r2SCAN+rVV10 run on PbAt2 in P63mc, ultrathin sheet, 2-layer finished: electron effective mass = 0.19 m₀
HSE06 run on TiNbO4 in Pmma, (100) surface, 5.8 Å film finished: magnetic moment per atom = 0.06 μ_B/atom
r2SCAN+rVV10 run on CaAl2Si2-type BaMg2As2(11-20) slab, film thickness 13.4 Å finished: valence band maximum below the vacuum level = 4.22 eV
r2SCAN+D3(BJ) run on Y4SeS2(10-11) slab in R-3m, film thickness 16.6 Å finished: density of states N(E) averaged over approximately EF ± 0.2 eV = 0.574 states/eV per atom
PBEsol run on RaZnPF(100) slab in P4/nmm, film thickness 8.3 Å finished: valence band maximum below the vacuum level = 3.67 eV
r2SCAN run on HfZr5In4(110) slab in P4/mmm, film thickness 4.4 Å finished: density of states N(E) averaged over approximately EF ± 0.2 eV = 1.724 states/eV per atom
r2SCAN run on GaAlPSb in Cm finished: directionally averaged hole effective mass (harmonic mean) = 0.256 m₀
HSE06 run on macedonite (PTO), substitutional gallium on the lead site, x_Ga = 25% (remark: doubtful) finished: calculated width of the largest electronic gap close to EF = 1.347 eV
r2SCAN+SOC run on Rh3Ga(111) slab in Pm-3m, film thickness 13.1 Å finished: density of states N(E) averaged over approximately EF ± 0.2 eV = 1.156 states/eV per atom
HSE06 run on TaVW4(110) slab in P4/mmm, film thickness 6.7 Å finished: density of states N(E) averaged over approximately EF ± 0.2 eV = 0.692 states/eV per atom
AM05 run on Sc2Mo2Cr7Co in P21, middle one of the dopant pairs (remark: doubtful: it includes the strain energy of another functional's geometry) finished: pair binding energy (negative = bound) = -0.153 eV
r2SCAN run on Al2AsSb in Pmc21 finished: average volume per atom = 26.0 Å^3/atom
LDA run on Y6Te3Se2 in C2/m finished: density of states N(E) averaged over approximately EF ± 0.4 eV = 0.636 states/eV per atom
HSEsol run on Ba2Au(100) slab in I4/mcm, film thickness 7.8 Å finished: density of states N(E) averaged over approximately EF ± 0.2 eV = 0.663 states/eV per atom
DD-PBE0 run on yttrium orthoaluminate perovskite, substitutional palladium on the aluminum site, x_Pd = 12.5% (remark: doubtful) finished: calculated width of the largest electronic gap close to EF = 3.352 eV
vdW-DF-cx run on Be2Si2P3As in C2, substitutional germanium on the silicon site, substitution level 1/16 (remark: doubtful: it includes the strain energy of another functional's geometry) finished: energy of substitution = 0.40 eV
HSE06+D3 run on TeSe2 in R-3m, ultrathin sheet, 3-layer finished: calculated direct band gap = 0.942 eV
TPSS run on UV2 in Fd-3m, neutral vacant vanadium site, supercell size: 24 atoms, chemical potential limit: V-rich (remark: doubtful: it includes the strain energy of another functional's geometry) finished: formation enthalpy = 0.00 eV
WC run on BaAgVTe3(100) slab in P21/m, film thickness 7.8 Å (remark: doubtful: it includes the strain energy of another functional's geometry) finished: surface energy γ = 0.47 J m⁻²
PBE0 run on InAl7P8 in Cm, substitutional arsenic on the phosphorus site (site 4 of 8), substitution level 1/24 finished: calculated width of the largest electronic gap close to EF = 2.431 eV, calculated E_LUMO − E_HOMO = 2.431 eV
HISS run on Hf2Au2In in P42/mnm, (100) surface, 11.2 Å film finished: density of states N(E) averaged over approximately EF ± 0.2 eV = 0.470 states/eV per atom
r2SCAN run on Cu2ZnSnSe4 in I-42m, Zr substituting for Cu, 1 in 10 (remark: doubtful: the moment doesn't fit the electron count, so bands are partly filled on this k-mesh) finished: calculated E_LUMO − E_HOMO = 0.000 eV
HSE06 run on MgZrRuRh in P4mm, neutral Ru-on-Mg antisite, 32-atom cell, from the pure elements (remark: doubtful: it includes the strain energy of another functional's geometry) finished: formation enthalpy = 2.02 eV
PBEsol run on TaW4Ge2Si8 in I4/mmm, As substituting for Ge, 12.5% As finished: density of states N(E) averaged over approximately EF ± 0.4 eV = 0.201 states/eV per atom
r2SCAN run on TiIr2RhAl4(11-20) slab in R-3m, film thickness 6.4 Å (remark: not the ground state) finished: density of states N(E) averaged over approximately EF ± 0.2 eV = 0.448 states/eV per atom, spin polarisation near the Fermi level = 23.51 %, largest single-site spin moment (m_max) = 0.981 μB
PBEsol run on TiHf2C2N in P3m1, neutral vacant carbon site (next to 3 Hf and 3 Ti), supercell size: 24 atoms, reference: pure elements finished: formation enthalpy = 1.41 eV
HSEsol run on Ca2AgZn4Ge3 in P-4m2 finished: density of states N(E) averaged over approximately EF ± 0.4 eV = 0.210 states/eV per atom
HSE06 run on RbNbCl6(11-20) slab in R-3m, film thickness 9.6 Å finished: calculated band-gap energy = 3.45 eV
HSE06 run on Al7GeC4O4 in R3m, middle pair finished: calculated width of the largest electronic gap close to EF = 0.388 eV, calculated E_LUMO − E_HOMO = 0.388 eV
rMS-RPBEl run on YAu4(100) slab in C2/m, film thickness 10.0 Å finished: calculated band-gap energy = 0.00 eV
HSE06 run on CuGaBr4 in I-4, neutral gallium-on-copper antisite, periodic cell with 30 atoms finished: average nearest-neighbor outward relaxation at the defect site = 0.510 Å, max. displacement of host atoms = 0.526 Å
HSE06 run on BaSr2Zn4(100) slab in Immm, film thickness 6.6 Å finished: calculated band-gap energy = 0.00 eV